| compound | symmetry | system | functional | remark | result |
|---|---|---|---|---|---|
| TaP4 | P4/mmm | (101) surface, 5.4 Å film | AM05 | - | work function 4.65 eV |
| HfSTe₃W | - | 2D form | DFT (r2SCAN) | doubtful | work function 5.02 eV |
| O₃SrTi | R3m | - | DFT (PBE) | - | highest zone-centre vibration of the computed cell 803.4 cm⁻¹ |
| Ca₃Se₄Sn | Pmmm | neutral F at an interstitial site, 32-atom cell | DFT (r2SCAN) | - | largest shift of a host atom 0.364 Å |
| SSeW | - | P at the S position in a sheet, 1 in 12 | DFT (PBEsol) | - | net spin moment of the cell 1 μB; largest spin moment on one atom 0.165 μB |
| C₂SiTa | R3m | - | DFT (PBEsol) | - | lowest optical phonon at the zone centre (negative if imaginary) 137.1 cm⁻¹ |
| half-Heusler HfNiSn | F-43m | In substituting for Sn, 1 in 8 | PET-OMat-S (machine-learned potential) | - | substitution energy 0.85 eV |
| rock-salt NZr | - | - | WC | - | density of states within about 0.2 eV of the Fermi level 0.338 states/eV per atom; mean Fermi velocity 10.10 10⁵ m/s |
| CdHgTe₃Zn (010) | Cm | 4.6 Å film | HSE06@PBE | - | calculated smallest direct gap 2.437 eV |
| Al₂GaP₃ | P3m1 | - | GLLB-SC | - | calculated smallest direct gap 3.277 eV |
| B2 AgSc (110) | - | 4.8 Å film | PW91 | - | work function 3.59 eV |
| zinc-blende GaSb | F-43m | - | DFT (PBE) | - | volume 30.0 Å³ per atom |
| Ge₂SiSn (11-20) | P3m1 | 6.1 Å film, hydrogen-capped | DFT (PBE) | - | calculated smallest direct gap 2.140 eV |
| Bi₂In₅P₃ | I-4m2 | Si at the In position (site 3 of 3), 10% Si | DFT (PBEsol) | - | density of states within about 0.4 eV of the Fermi level 0.142 states/eV per atom |
| LiNaO₆Ta₂ | R3 | Sn at the Ta position (site 2 of 2), 1 in 8 | DFT (PBEsol) | doubtful | substitution energy 6.71 eV |
| Nb₅V₂ (100) | C2/m | 4.6 Å film | DFT (PBEsol) | - | work function 3.86 eV |